According to r2SCAN, orthorhombic Sb(BF4)F4 [Cmcm, No. 63] has a magnetic moment of 0.0 μ_B/atom.